First-principles data

At the r²SCAN level, Sc₄Zn₂Ga₅ in P2/m shows a zinc electric field gradient (Vzz) of 3.92 ×10²¹ V/m², a Zn quadrupolar asymmetry parameter ηQ of 0.81, a Zn NQCC (absolute value) of 11.6 MHz and a maximum zinc nuclear quadrupole resonance (NQR) frequency of 3.16 MHz.